Calculated properties

According to strained cells' stresses (r²SCAN+rVV10), HgCd₂S₃ (Cc, #9) has a longitudinal modulus used as AMSET input of 83 GPa.

According to strained cells' stresses (r²SCAN+rVV10), chalcopyrite CdGeP2 (I-42d) has a longitudinal modulus used as AMSET input of 128 GPa.

At the strained cells' stresses (r²SCAN) level, MgSn₂O₃ (Pnma, #62) shows a longitudinal modulus used as AMSET input of 98 GPa.

At the strained cells' stresses (r²SCAN) level, ordered Mg₀.₅Zn₀.₅O (P3m1, #156) shows a longitudinal modulus used as AMSET input of 198 GPa.

At the strained cells' stresses (r²SCAN+rVV10) level, Ge₂SiSe₆ (C2/c, #15) shows a longitudinal modulus used as AMSET input of 43 GPa.

At the strained cells' stresses (r²SCAN) level, BaCu₂GeS₄ (P3₁21, #152) shows a longitudinal modulus used as AMSET input of 108 GPa.

According to strained cells' stresses (r²SCAN+rVV10), Na₂PdO₂ (Immm, #71) has a longitudinal modulus used as AMSET input of 116 GPa.

According to strained cells' stresses (r²SCAN+rVV10), BiGaSe₃ (P2₁/m, #11) has a longitudinal modulus used as AMSET input of 36 GPa.

At the strained cells' stresses (r²SCAN+rVV10) level, BaYAgTe3 (Cmcm) shows a longitudinal modulus used as AMSET input of 68 GPa.

According to strained cells' stresses (r²SCAN+rVV10), TiGeO3 (R-3) has a longitudinal modulus used as AMSET input of 88 GPa.

According to strained cells' stresses (r²SCAN), AgZn₂GaS₄ (I-42m, #121) has a longitudinal modulus used as AMSET input of 112 GPa.

According to strained cells' stresses (r²SCAN), ordered Ge₀.₅Si₀.₅S₂ (I-4, #82) has a longitudinal modulus used as AMSET input of 52 GPa.

According to strained cells' stresses (r²SCAN+rVV10), Li2Sn2Se3 (C2/m) has a longitudinal modulus used as AMSET input of 52 GPa.

According to strained cells' stresses (r²SCAN+rVV10), Na₂ZnSe₂ (Ibam, #72) has a longitudinal modulus used as AMSET input of 49 GPa.

According to strained cells' stresses (r²SCAN), MgHgSi₂P₄ (I-4, #82) has a longitudinal modulus used as AMSET input of 137 GPa.

According to strained cells' stresses (r²SCAN+rVV10), ordered AlSb₀.₇₅As₀.₂₅ (P-43m, #215) has a longitudinal modulus used as AMSET input of 107 GPa.

According to strained cells' stresses (r²SCAN), K₂BeSnTe₄ (I-42m, #121) has a longitudinal modulus used as AMSET input of 37 GPa.

At the strained cells' stresses (r²SCAN) level, CdBeSe₂ (I-42d, #122) shows a longitudinal modulus used as AMSET input of 103 GPa.

According to r2SCAN meta-GGA, ilmenite-type lithium metaniobate (R-3, #148) (temperature: 300, carriers: holes, doping: 19) has a longitudinal modulus used as AMSET input of 145 GPa.

According to strained cells' stresses (r²SCAN), Zn2TeSe (I-42d) has a longitudinal modulus used as AMSET input of 94 GPa.

At the strained cells' stresses (r²SCAN) level, ordered Ga₀.₂₅Al₀.₇₅As (P-43m, #215) shows a longitudinal modulus used as AMSET input of 136 GPa.

According to strained cells' stresses (r²SCAN+rVV10), Ca₅In₂Sb₆ (Pbam, #55) has a longitudinal modulus used as AMSET input of 74 GPa.

According to strained cells' stresses (r²SCAN+rVV10), ScSI (Pmmn, #59) has a longitudinal modulus used as AMSET input of 51 GPa.

At the strained cells' stresses (r²SCAN) level, Cu₂MgSiSe₄ (Pmn2₁, #31) shows a longitudinal modulus used as AMSET input of 99 GPa.

At the strained cells' stresses (r²SCAN) level, CuBe₂GaTe₄ (I-42m, #121) shows a longitudinal modulus used as AMSET input of 103 GPa.

At the strained cells' stresses (r²SCAN+rVV10) level, Tl₂BiSbTe₄ (P2/m, #10) (temperature: 900, carriers: holes, doping: 19) shows a longitudinal modulus used as AMSET input of 63 GPa.

At the strained cells' stresses (r²SCAN) level, Ag2Ga2SeS3 (C2) shows a longitudinal modulus used as AMSET input of 89 GPa.

According to strained cells' stresses (r²SCAN+rVV10), chalcopyrite ZnSnAs2 (I-42d) has a longitudinal modulus used as AMSET input of 112 GPa.

According to strained cells' stresses (r²SCAN+rVV10), AgHgTeCl (Pbam, #55) has a longitudinal modulus used as AMSET input of 31 GPa.

According to strained cells' stresses (r²SCAN), Ag₂MgGeS₄ (Pc, #7) (temperature: 600, bands: hse06, carriers: electrons, doping: 19) has a longitudinal modulus used as AMSET input of 81 GPa.

According to strained cells' stresses (r²SCAN+U), AlWO4 (C2/m) has a longitudinal modulus used as AMSET input of 469 GPa.

According to strained cells' stresses (r²SCAN+rVV10), guanajuatite (dibismuth triselenide) has a longitudinal modulus used as AMSET input of 49 GPa.